{"compound": "PbZnF6", "space_group": "R-3", "method": "r²SCAN", "effective mass of holes in the a–b plane [m_0]": 3.0, "m_h* (∥ c) [m_0]": 2.0}
{"compound": "KDP", "space_group": "P2_1/c", "method": "r²SCAN", "m_h at 12° to [100] [m_0]": 10, "hole eff. mass (b direction) [m_0]": 34}
{"compound": "Cs3NaHg2H8", "space_group": "P-3m1", "method": "r²SCAN", "effective mass of holes in the a–b plane [m_0]": 2.5, "m_h* (∥ c) [m_0]": 4.4}
{"compound": "C6H9N3O5S", "space_group": "Cc", "method": "r2SCAN+rVV10", "hole mass 6° off the c-axis [m_0]": 23}